Simulation summary

Calculations on VTlTeO₆ (space group #9) with r²SCAN+U yield a ΔE_f of -1.61 eV atom⁻¹.
With DFT (r2SCAN), we obtain for In₂Ba₅Se₈ (space group #42) a bulk modulus B of 31 GPa.
With DFT (r2SCAN), we obtain for a (110)-oriented Zn₂GeO₄ surface (space group #122) an ionisation energy of 7.74 eV.
Calculations on Sb₂Se₃ (space group #164) (temperature: 600, bands: hse06, doping: 19) with Boltzmann transport at a constant relaxation time (r²SCAN's bands fitted to HSE06's, with spin-orbit coupling) yield a Seebeck coefficient at 600 K and an electron concentration of 10¹⁹ cm⁻³ in the constant relaxation time approximation of -199 uV/K, an electron inertial (conductivity) effective mass at 600 K for n = 10¹⁹ cm⁻³ of 0.22 m₀, an n-type complexity factor N_v*K* at 600 K and n = 10¹⁹ cm⁻³ of 1.0, a peak thermoelectric power factor (PF) for electrons at 600 K with a constant relaxation time of 10 fs of 7.4 μW/(cm K²), a doping-optimised n-type power factor along the most favourable axis at 600 K for a 10 fs scattering time of 33.6 μW/(cm K²) and an n-type PF_best/PF_worst at 600 K and the optimal doping for the best axis of 1.9.
With perturbation theory (r²SCAN), we obtain for Cd₃MgSe₄ (space group #215) a clamped-ion permittivity ε_∞ used for AMSET transport calculations of 5.7.
With hybrid DFT (HSE06), we obtain for Ir₂Ba₂LiKO₉ (space group #194) a net spin moment of 0.00 μ_B/atom.
Calculations on Lu6SeS4 (space group C2/m) with DFT (r2SCAN) yield a net spin moment of 0.00 μ_B/atom.
Calculations on GeSi₇C₈ (space group #25) (carriers: both) with a thermal average over PBEsol's bands (fitted to HSE06's) yield a HSE06 conductivity effective mass of electrons of 0.309 m₀.